Computed values

Compound; Symmetry; Case; Functional; Remark; Result
amorphous In-Zn oxide (In:Zn = 1:2); -; Zn atom (bonded to 4 O at 1.93 to 1.99 Å), defect-free, quenched sample 6; r²SCAN; "such values missed their lab check; a learned potential made the glass"; "electric quadrupole interaction constant C_Q(⁶⁷Zn) 16.5 MHz; EFG asymmetry parameter η 0.47"
zircon-type hafnium silicate; -; nearest-neighbor Al_Si–N_O pair, charge +3, spin 1/2, about C1 symmetry, nucleus: O with 1 N at 1.16 Å and 2 Hf at 2.41 to 2.64 Å, 1.16 Å from the atom with the most spin; r2SCAN on HSE06 geometries; -; "¹⁷O quadrupole coupling constant 7.52 MHz; N↑ − N↓ in the atom's Voronoi cell 0.232 electrons"
polar orthorhombic Hf0.5Zr0.5O2 (space group Pca2_1) with 6.25% of the cations replaced by Sc and 3.12% of the anions replaced by Cl; -; stress-free, one Hf15Zr15Sc2O62Cl2 SQS, monodomain, 1 = long axis, 3 = polarization direction with fluorite as the nonpolar reference; LDA; not checked against measurements; "stiffness matrix element C11 399 GPa; stiffness matrix element C22 380 GPa; stiffness matrix element C33 358 GPa; stiffness matrix element C23 127 GPa; stiffness matrix element C13 119 GPa; stiffness matrix element C12 162 GPa"
hexagonal La2O3; P-3m1; C on La's site, net spin 3 μB at charge +4 and 2 μB at charge +3, in a metastable form at charge +3; HSE; "it has rearranged away from the named sites; the same atoms are lower as another defect; the spin is unsure; the host itself traps this carrier about as well"; "E(3+/4+) - E_VBM 0.37 eV; E_CBM - E(3+/4+) 4.87 eV"
NiSi; Pnma; As-As pair (As on Si's site), MnP type structure, 96-site supercell; PBEsol on rescaled r2SCAN geometries; not checked against measurements; binding energy of the lowest-energy configuration found (positive = attractive) 0.021 eV
one S atom on free-standing monolayer 1H-MoS2 with two S vacancies, one in each face and as close as they can be; -; -; RPBE-D3(0) on r2SCAN+rVV10 geometries; barely checked against measurements; "binding energy at the most stable site (relative to the free atom, positive if bound) 5.58 eV; energy relative to an adatom on the pristine sheet, at its deepest site -3.55 eV"
ordered In0.25Al0.75P; P-43m; Bi_In defect, alloy with ordered site occupancies; r2SCAN with HSE06 band edges; -; "zero-phonon transition energy for hole capture by the q = 0 defect 1.26 eV; Franck–Condon relaxation energy on hole trapping by the 0 charge state 0.18 eV; mean energy of the phonons coupled to hole capture by a centre of charge 0 40 meV; lower limit of the Huang-Rhys parameter for hole capture at q = 0 4.5; classical barrier height Eb for nonradiative h⁺ capture at q = 0 1.61 eV; PL FWHM (300 K, hole capture, initial charge 0) 0.25 eV"
wurtzite Al0.67Sc0.33N with Hf on 2.08% of the cation sites and C on 2.08% of the anion sites; -; stress-free, one quasi-random Al31Sc16HfCN47 cell, uniform polarization reversal through the layered hexagonal structure; r2SCAN+rVV10; -; "average anion displacement during polarization switching, measured against the cations 0.999 Å; path-averaged dynamical charge of the anion -3.04 e"
bixbyite indium oxide; Ia-3; Tc_In defect, charge +1, spin 3/2, on the In site with 6 O at a mean 2.18 Å, about S6 symmetry, nucleus: O with 4 In at 2.12 to 2.24 Å, 4.01 Å from the atom with the most spin, mean of 6 alike; HSE; -; "isotropic ¹⁷O hyperfine constant A_iso -0.40 MHz; electron–nuclear dipolar coupling constant T for ¹⁷O (A∥ = A_iso + 2T) -0.17 MHz; ¹⁷O quadrupole coupling constant 1.63 MHz; EFG asymmetry parameter η 0.50; N↑ − N↓ in the atom's Voronoi cell 0.001 electrons"
[Mn(C2H7NO)(H2O)4]²⁺(aq) ⇌ [Mn(C2H7NO)(OH)(H2O)3]⁺(aq) + H⁺(aq); -; ligand, in any protonation state: ethanolamine; ωB97M-V/SMD//B3LYP-D4 with no outer waters and a literature proton hydration energy; "this method missed its lab check; the method's mean absolute error on like measurements is 4.1 log units"; "dissociation constant (pKa, 25 °C) 9.4; standard reaction Gibbs energy at 25 °C 53.5 kJ mol⁻¹"
ordered AlSb0.5As0.5; P-4m2; Sr_Al defect, alloy with ordered site occupancies; r2SCAN+rVV10 with HSE06 band edges; this method missed its lab check; "q_max (stable charge states) 1 e; lowest value of q among the stable charge states -1 e"
fluorinated α-Al2O3(0001), with 10.2 F per nm²; -; ligand transfer F* + B(CH3)3 → CH3* + BF(CH3)2, which hands CH3 to a top Al atom (originally bonded to 2 O and 2 F), 1.37 nm² cell; r2SCAN+rVV10; "not checked against measurements; the starting site has a lower form"; "reactant adsorption energy before reaction (negative means binding) -0.40 eV; energy of reaction between the separated reactants and the separated products 0.10 eV; reaction energy to the adsorbed products, referenced to the separated reactants, excluding desorption -0.23 eV; desorption energy (E_des) of the gas-phase product 0.32 eV"